Simulation summary

At the PBEsol on rescaled r2SCAN geometries level, an additional H atom in a-Cu50Zr50 (mean over sampled cells, zero-point vibrations neglected) (remark: the same calculation in r2SCAN missed its lab check on diffusion barriers; a learned potential made the glass) shows an absorption energy per atom at the most stable site relative to H2 gas of -0.99 eV.
At the r²SCAN level, an additional F atom in a-Ti42Si8N50 (mean over sampled cells, zero-point vibrations neglected) (remark: not checked against measurements; a most stable site has a host atom moved to another place, and a lower one may have been missed; a learned potential made the glass) shows an absorption energy per atom at the most stable site relative to F2 gas of -4.77 eV.
According to r²SCAN, an additional O atom in a-W4N (single-cell value, strongest binding site, W neighbor distances 2.01/2.02/2.07/2.10 Å, w/o ZPE) (remark: not checked against measurements; a learned potential made the glass) has a lowest site solution energy per atom referenced to gaseous O2 in its triplet state of -2.43 eV.
At the r²SCAN level, an extra N atom in amorphous Ti42Si8N50 (mean over cells, without zero-point energy) (remark: not checked against measurements; the glass itself settled at a site, which makes this unsure; a most stable site has a host atom moved to another place, and a lower one may have been missed; a learned potential made the glass) shows an absorption energy per atom at the most stable site relative to N2 gas of -2.34 eV.
According to PBEsol on rescaled r2SCAN geometries, an additional O atom in a-Ta50Si20N30 (single-cell value, strongest binding site, Ta neighbor distances 2.04/2.12/2.13/2.16 Å, w/o ZPE) (remark: not checked against measurements; a learned potential made the glass) has a lowest site solution energy per atom referenced to gaseous O2 in its triplet state of -3.37 eV.
At the PBEsol on rescaled r2SCAN geometries level, an extra O atom in amorphous Ti35Al15N50 (in one cell, at the most stable site, with nearby atoms Al 1.78, Ti 1.95, Ti 2.37, Ti 2.45 Å away, without zero-point energy) (remark: not checked against measurements; a most stable site has a host atom moved to another place, and a lower one may have been missed; a learned potential made the glass) shows a lowest site solution energy per atom referenced to gaseous O2 in its triplet state of -4.60 eV.
At the RPBE on rescaled r2SCAN geometries level, an additional H atom in a-Ir45Ta55 (mean over sampled cells, zero-point vibrations neglected) (remark: the same calculation in r2SCAN missed its lab check on diffusion barriers; a learned potential made the glass) shows an absorption energy per atom at the most stable site relative to H2 gas of -0.26 eV.
At the PBEsol on rescaled r2SCAN geometries level, an additional Cl atom in a-Ru50Ta50 (in one cell, at the most stable site, with nearby atoms Ta 2.41, Ta 2.45, Ru 2.48, Ta 2.53, Ta 2.57, Ta 2.66 Å away, without zero-point energy) (remark: not checked against measurements; a learned potential made the glass) shows an absorption energy per atom at the most stable site relative to Cl2 gas of 0.54 eV.
At the r²SCAN level, an additional O atom in a-Ta75Si25 (mean over sampled cells, zero-point vibrations neglected) (remark: not checked against measurements; the glass itself settled at a site, which makes this unsure; a learned potential made the glass) shows a lowest site solution energy per atom referenced to gaseous O2 in its triplet state of -4.06 eV.
At the PBEsol on rescaled r2SCAN geometries level, an additional F atom in a-WSi2 (single cell, lowest-energy site, Si neighbors at 1.64, 2.47 and 2.76 Å, no ZPE) (remark: not checked against measurements; a most stable site has a host atom moved to another place, and a lower one may have been missed; a learned potential made the glass) shows an absorption energy per atom at the most stable site relative to F2 gas of -2.44 eV.
At the PBEsol on rescaled r2SCAN geometries level, an extra Cl atom in amorphous Ta2N (in one cell, at the most stable site, with nearby atoms Ta 2.40, Ta 2.63, Ta 2.81, Ta 2.83, Ta 2.87, Ta 2.89 Å away, without zero-point energy) (remark: not checked against measurements; a most stable site has a host atom moved to another place, and a lower one may have been missed; a learned potential made the glass) shows an absorption energy per atom at the most stable site relative to Cl2 gas of -0.52 eV.
According to RPBE on rescaled r2SCAN geometries, an extra F atom in amorphous Ru50Ta50 (in one cell, at the most stable site, with nearby atoms Ta 2.09, Ta 2.20, Ta 2.30, Ta 2.42 Å away, without zero-point energy) (remark: not checked against measurements; a learned potential made the glass) has an absorption energy per atom at the most stable site relative to F2 gas of -1.89 eV.
According to r²SCAN, an additional N atom in a-Ru50Ta50 (in one cell, at the most stable site, with nearby atoms Ta 2.04, Ta 2.06, Ru 2.09, Ta 2.09, Ta 2.17 Å away, without zero-point energy) (remark: not checked against measurements; a learned potential made the glass) has an absorption energy per atom at the most stable site relative to N2 gas of -2.03 eV.
According to RPBE on rescaled r2SCAN geometries, an extra H atom in amorphous Ta2N (in one cell, at the most stable site, with nearby atoms Ta 1.98, Ta 2.00, Ta 2.00 Å away, without zero-point energy) (remark: not checked against measurements; a learned potential made the glass) has an absorption energy per atom at the most stable site relative to H2 gas of -0.49 eV.
According to r²SCAN, an additional O atom in a-Ta4N (mean over sampled cells, zero-point vibrations neglected) (remark: not checked against measurements; a most stable site has a host atom moved to another place, and a lower one may have been missed; a learned potential made the glass) has a lowest site solution energy per atom referenced to gaseous O2 in its triplet state of -4.36 eV.
At the RPBE on rescaled r2SCAN geometries level, an additional Cl atom in a-Ti35Si22N43 (in one cell, at the most stable site, with nearby atoms Ti 2.51, Ti 2.56, Ti 2.70, Ti 3.05, Ti 3.09 Å away, without zero-point energy) (remark: not checked against measurements; the glass itself settled at a site, which makes this unsure; a most stable site has a host atom moved to another place, and a lower one may have been missed; a learned potential made the glass) shows an absorption energy per atom at the most stable site relative to Cl2 gas of -2.13 eV.
At the r²SCAN level, an additional O atom in a-Ru50Ta50 (single-cell value, strongest binding site, Ta neighbor distances 2.04/2.10/2.11/2.13 Å, w/o ZPE) (remark: not checked against measurements; a learned potential made the glass) shows a lowest site solution energy per atom referenced to gaseous O2 in its triplet state of -3.47 eV.
According to RPBE on rescaled r2SCAN geometries, an additional F atom in a-Ta2N (mean over sampled cells, zero-point vibrations neglected) (remark: not checked against measurements; a cell of the glass isn't fully settled; a most stable site has a host atom moved to another place, and a lower one may have been missed; a learned potential made the glass) has an absorption energy per atom at the most stable site relative to F2 gas of -3.25 eV.
At the RPBE on rescaled r2SCAN geometries level, an additional O atom in a-Ru70Ta30 (in one cell, at the most stable site, with nearby atoms Ta 2.10, Ta 2.16, Ta 2.16, Ta 2.18, Ru 2.28 Å away, without zero-point energy) (remark: not checked against measurements; a most stable site has a host atom moved to another place, and a lower one may have been missed; a learned potential made the glass) shows a lowest site solution energy per atom referenced to gaseous O2 in its triplet state of -2.21 eV.
According to PBEsol on rescaled r2SCAN geometries, an additional Cl atom in a-Ta36Si14N50 (mean over sampled cells, zero-point vibrations neglected) (remark: not checked against measurements; a most stable site has a host atom moved to another place, and a lower one may have been missed; the glass itself settled at a site, which makes this unsure; a learned potential made the glass) has an absorption energy per atom at the most stable site relative to Cl2 gas of -1.09 eV.
According to r²SCAN, an additional O atom in a-Mo2C (mean over sampled cells, zero-point vibrations neglected) (remark: not checked against measurements; a learned potential made the glass) has a lowest site solution energy per atom referenced to gaseous O2 in its triplet state of -2.56 eV.
According to r²SCAN, an additional C atom in a-Ti42Si8N50 (in one cell, at the most stable site, with nearby atoms Si 1.88, Ti 2.09, Ti 2.18, Ti 2.23, Ti 2.30, Ti 2.30 Å away, without zero-point energy) (remark: not checked against measurements; a learned potential made the glass) has a solution energy at the most stable site (per atom, from diamond) of -0.28 eV.
At the PBEsol on rescaled r2SCAN geometries level, an additional O atom in a-Ta50C25N25 (single-cell value, strongest binding site, Ta neighbor distances 2.06/2.07/2.20/2.29 Å, w/o ZPE) (remark: not checked against measurements; a learned potential made the glass) shows a lowest site solution energy per atom referenced to gaseous O2 in its triplet state of -3.71 eV.
At the RPBE on rescaled r2SCAN geometries level, an extra O atom in amorphous Ru37Ta37N26 (mean over cells, without zero-point energy) (remark: not checked against measurements; a learned potential made the glass) shows a lowest site solution energy per atom referenced to gaseous O2 in its triplet state of -2.73 eV.
At the RPBE on rescaled r2SCAN geometries level, an additional H atom in a-Ta36Si14N50 (in one cell, at the most stable site, with nearby atoms Ta 1.83, Ta 1.90, N 2.24 Å away, without zero-point energy) (remark: not checked against measurements; a learned potential made the glass) shows an absorption energy per atom at the most stable site relative to H2 gas of -0.28 eV.
According to PBEsol on rescaled r2SCAN geometries, an extra B atom in amorphous MoN (mean over cells, without zero-point energy) (remark: not checked against measurements; a learned potential made the glass) has a solution energy at the most stable site (per atom, from α-rhombohedral B) of -0.81 eV.
According to PBEsol on rescaled r2SCAN geometries, an additional O atom in a-Ta36Si14N50 (in one cell, at the most stable site, with nearby atoms Si 1.73, Ta 2.00, Ta 2.64 Å away, without zero-point energy) (remark: not checked against measurements; a learned potential made the glass) has a lowest site solution energy per atom referenced to gaseous O2 in its triplet state of -3.96 eV.
At the PBEsol on rescaled r2SCAN geometries level, an extra N atom in amorphous Ta2N (in one cell, at the most stable site, with nearby atoms Ta 2.08, Ta 2.09, Ta 2.10, Ta 2.18, Ta 2.28 Å away, without zero-point energy) (remark: not checked against measurements; a learned potential made the glass) shows an absorption energy per atom at the most stable site relative to N2 gas of -2.40 eV.
According to r²SCAN, an additional C atom in a-W2N (mean over sampled cells, zero-point vibrations neglected) (remark: not checked against measurements; the glass itself settled at a site, which makes this unsure; a learned potential made the glass) has a solution energy at the most stable site (per atom, from diamond) of -0.77 eV.
At the RPBE on rescaled r2SCAN geometries level, an additional N atom in a-TaN (in one cell, at the most stable site, with nearby atoms Ta 2.07, Ta 2.08, Ta 2.10, Ta 2.16, Ta 2.23 Å away, without zero-point energy) (remark: not checked against measurements; a learned potential made the glass) shows an absorption energy per atom at the most stable site relative to N2 gas of -1.38 eV.
At the r²SCAN level, an additional H atom in a-Ti42Si8N50 (single cell, lowest-energy site, Ti neighbors at 1.91, 1.94 and 2.16 Å, no ZPE) (remark: not checked against measurements; a learned potential made the glass) shows an absorption energy per atom at the most stable site relative to H2 gas of -0.77 eV.
According to RPBE on rescaled r2SCAN geometries, an extra F atom in amorphous TiSi (in one cell, at the most stable site, with nearby atoms Ti 2.07, Ti 2.12, Ti 2.13, Ti 2.16 Å away, without zero-point energy) (remark: not checked against measurements; a site's energy may be too low, if the glass itself settled; a most stable site has a host atom moved to another place, and a lower one may have been missed; a learned potential made the glass) has an absorption energy per atom at the most stable site relative to F2 gas of -2.64 eV.